Simulation summary

When interstitial Ru in monoclinic HfO2 (P21/c) (net spin 2 μB at charge +2 and 1 μB at charge +1) is calculated with HSE06 (remark: the spin is unsure), the offset ΔQ of the potential energy curve minima for charge states +2 and +1 is 1.77 amu^½ Å and the largest atomic displacement between the +2 and +1 charge states is 0.08 angstrom.